First-principles data

MACE-MPA-0 (machine-learned potential) predicts that Sn4HgSe5 (space group C2/m) has an energy of formation of -0.38 eV/atom.

WC predicts that ordered Ru3Al2Si0.5Ge0.5 (space group C2/m, #12) has a theoretical band gap of 0.00 eV.

r2SCAN+SOC predicts that the (110) facet of intermetallic Mg2AuAg (space group Fm-3m, #225) (4.6 Å thick film) (remark: doubtful) has a density of states within about 0.2 eV of the Fermi level of 0.500 states/eV per atom.

DFT (r2SCAN) gives the point defect Si_{Rh}^× (11-fold site) in niobium rhodium silicide (NbRh5Si) (space group P4/mmm, #123) (28 atoms/cell) a density of states within about 0.4 eV of the Fermi level of 0.615 states/eV per atom.